Simulation summary

Formula & Space group & Method & Remark & Formation energy from the elements [eV atom⁻¹] \\
\hline
Zr$_3$Ni$_4$BiAsSb$_2$ & #23 & DFT (r2SCAN) & - & -0.67 \\
Ca$_3$AuIn$_3$Ge$_2$ & #189 & DFT (r2SCAN) & - & -0.68 \\
Hf$_3$N & #167 & hybrid DFT (HSE06) & doubtful: it includes the strain energy of another functional's geometry & -0.98 \\
MgCd$_2$SSe$_2$ & #44 & PET-MAD-S 1.6 (machine-learned potential) & - & -1.04 \\
Sn$_6$AsTe$_3$S$_2$ & #12 & TM & doubtful: it includes the strain energy of another functional's geometry & -0.31 \\
ordered W$_{0.6}$Mo$_{0.4}$ & #69 & DFT (r2SCAN) & - & 0.00 \\
InGa$_6$P$_7$ & #146 & DFT-PBEsol & - & -0.37 \\
Hf$_4$ZrSnN$_8$ & #38 & PET-OMAD-S (machine-learned potential) & - & -1.42 \\
Si2SSe3 & Cm & r2SCAN+D3(BJ)-ATM & doubtful: it includes the strain energy of another functional's geometry & -0.57 \\
BaMnRhAsP & #20 & PET-OMat-S (machine-learned potential) & - & -0.81 \\
HfNiGe & #216 & r2SCAN+rVV10 & - & -0.81 \\
MgZn$_2$Te$_3$ & #36 & r2SCAN+SOC & doubtful: it includes the strain energy of another functional's geometry & -0.70 \\
HfZr$_2$TiSe$_8$ & #12 & rev-vdW-DF2 & - & -1.28 \\
KNaCdSnS$_4$ & #82 & hybrid DFT (HSE06) & - & -0.94 \\
Hf$_2$PtSe$_4$S$_2$ & #8 & r2SCAN+D3(BJ) & - & -1.24 \\
Ta$_2$VSi$_2$ & #127 & r2SCAN+rVV10 & doubtful: it includes the strain energy of another functional's geometry & -0.59 \\